We ran r2SCAN+rVV10 on yttrium monocarbide (YC) (Cmc21, #36) and found that its heat of formation is -0.43 eV atom⁻¹.
We ran DFT-r2SCAN on Sc4ZrN2 (Immm) and found that its heat of formation is -1.17 eV atom⁻¹.
When Y3CuAs2O2 (Cmmm, #65) is calculated with r2SCAN+rVV10, the heat of formation is -2.15 eV atom⁻¹.
We ran DFT-r2SCAN on Co2Ni3In (Cmmm, #65) and found that its heat of formation is 0.04 eV atom⁻¹.
We ran r2SCAN+U on Sr2LuMn2FeO9 (Pnma, #62) and found that its heat of formation is -2.61 eV atom⁻¹.
We ran r2SCAN+rVV10 on Ta7BiP (C2/m, #12) and found that its heat of formation is -0.19 eV atom⁻¹.
When MoAgAsS (P-3m1, #164) is calculated with r2SCAN+rVV10, the heat of formation is -0.39 eV atom⁻¹.
When CoSiTe4 (P2/c, #13) is calculated with r2SCAN+rVV10, the heat of formation is -0.08 eV atom⁻¹.
We ran DFT-r2SCAN on SrFe2TeO6 (Cmc21, #36) and found that its heat of formation is -1.84 eV atom⁻¹.
When AgNiFeSnO5 (Pmn21, #31) is calculated with r2SCAN+U, the heat of formation is -1.42 eV atom⁻¹.
We ran r2SCAN+U on Fe2VO5 (Cc, #9) and found that its heat of formation is -1.97 eV atom⁻¹.
We ran r2SCAN+rVV10 on Ge2MoO7 (P21/c, #14) and found that its heat of formation is -1.87 eV atom⁻¹.
When LaAgMgSe3 (Cmcm, #63) is calculated with r2SCAN+rVV10, the heat of formation is -1.43 eV atom⁻¹.
We ran r2SCAN+rVV10 on Ge2WO5 (Cc, #9) and found that its heat of formation is -1.80 eV atom⁻¹.
When CaMgMnP2 (P3m1, #156) is calculated with DFT-r2SCAN, the heat of formation is -1.04 eV atom⁻¹.
When In2WO5(O2) (Pna21, #33) is calculated with r2SCAN+rVV10, the heat of formation is -1.75 eV atom⁻¹.